MgZnHfO$_{4}$ (Imma, #74), phosphorus substitutional on oxygen (P$_\text{O}$) (next to 2 Hf, 1 Mg and 1 Zn), site fraction 1/16
functional: DFT-r2SCAN
net magnetic moment of the simulation cell (spin only): 1 Bohr magnetons
highest spin magnetic moment among all atomic sites: 0.398 Bohr magnetons

InAl$_{2}$P$_{3}$ (R3, #146), neutral missing phosphorus atom (V$_\text{P}$) (site 4 of 4), calculated in a cell of 48 atoms
functional: DFT (LDA)
net magnetic moment of the simulation cell (spin only): 1 Bohr magnetons
highest spin magnetic moment among all atomic sites: 0.187 Bohr magnetons

CsClF$_{6}$ (R$\bar{3}$, #148), neutral fluorine self-interstitial (F$_\text{i}$), calculated in a cell of 24 atoms
functional: r2SCAN+D3(BJ)-ATM
net magnetic moment of the simulation cell (spin only): 1 Bohr magnetons
highest spin magnetic moment among all atomic sites: 0.499 Bohr magnetons

LaYTa2O8 (C2), Zr substituting for Ta (site 1 of 2), 1 in 4
functional: SCAN
net magnetic moment of the simulation cell (spin only): 1 Bohr magnetons
highest spin magnetic moment among all atomic sites: 0.201 Bohr magnetons

RbCa2Cl5 (Immm), neutral Cu interstitial, 32-atom cell
functional: DFT-PBEsol
net magnetic moment of the simulation cell (spin only): 0.998 Bohr magnetons
highest spin magnetic moment among all atomic sites: 0.109 Bohr magnetons

CoFe (P-6m2), Ru substituting for Fe, 1 in 18
functional: r2SCAN+rVV10
remark: doubtful
net magnetic moment of the simulation cell (spin only): 79.45 Bohr magnetons

Fr$_{2}$GeP$_{2}$ (Ibam, #72), neutral antisite germanium on the phosphorus sublattice (Ge$_\text{P}$), calculated in a cell of 30 atoms
functional: DFT-PBEsol
net magnetic moment of the simulation cell (spin only): 1 Bohr magnetons
highest spin magnetic moment among all atomic sites: 0.254 Bohr magnetons

Cs$_{3}$AgF$_{4}$ (Immm, #71), neutral missing cesium atom (V$_\text{Cs}$) (6-fold site), calculated in a cell of 32 atoms
functional: DFT-r2SCAN
net magnetic moment of the simulation cell (spin only): 1 Bohr magnetons
highest spin magnetic moment among all atomic sites: 0.195 Bohr magnetons

alpha-cristobalite germanium(IV) oxide, sodium substitutional on germanium (Na$_\text{Ge}$), site fraction 1/8
functional: DFT-r2SCAN
net magnetic moment of the simulation cell (spin only): 1 Bohr magnetons
highest spin magnetic moment among all atomic sites: 0.444 Bohr magnetons

Mg2GeO4 (Fddd), neutral Mg vacancy, 28-atom cell
functional: vdW-DF-cx
net magnetic moment of the simulation cell (spin only): 2 Bohr magnetons
highest spin magnetic moment among all atomic sites: 0.282 Bohr magnetons

orthorhombic-II hafnium(IV) oxide, sodium substitutional on hafnium (Na$_\text{Hf}$), site fraction 1/8
functional: DFT-PBEsol
net magnetic moment of the simulation cell (spin only): 2.995 Bohr magnetons
highest spin magnetic moment among all atomic sites: 0.469 Bohr magnetons

elemental iodine (P2/c, #13), neutral hydrogen interstitial (H$_\text{i}$), calculated in a cell of 32 atoms
functional: rVV10
net magnetic moment of the simulation cell (spin only): 1 Bohr magnetons
highest spin magnetic moment among all atomic sites: 0.203 Bohr magnetons